Calculated properties

At the PBEsol level, La substituting for Rb in RbMo3Te3 in P63/m (1 in 4) shows a unit-cell edge length a of 9.465 Å, a lattice constant c of 4.555 Å, an average distance from the dopant site to its 9 nearest neighbors of 3.449 Å and a volume change per atom of -7.504 %.
At the PBEsol level, HfCd in P4/nmm shows a unit-cell edge length a of 3.024 Å, a lattice constant c of 9.041 Å, a density ρ of 11.68 g/cm^3, a mean nearest-neighbour (NN) spacing of 3.024 Å and a shortest nearest-neighbor distance of 3.024 Å.